[DFT (PBEsol)] rocksalt SrS (space group #225), (001) biaxial strain, ε_∥ = +3.6%, ε_⊥ = 0 (remark: doubtful): electron effective mass = 0.43 m_0
[EAM (force field)] CoTiAl3 (space group #156): minimum optical phonon frequency ω_min at the Γ point (imaginary modes negative) = 103.1 cm⁻¹
[GW (G0W0@PBE)] InAl3N4 (space group #156): calculated band gap E_g = 2.6 eV
[DFT (PBE)] MoSi2-type TaNi2, uniaxial [110] strain of +2%, laterally clamped: electronic DOS in a window of about ±0.2 eV centered on the Fermi energy = 0.436 states/eV per atom, avg. Fermi velocity v_F = 4.178 10⁵ m/s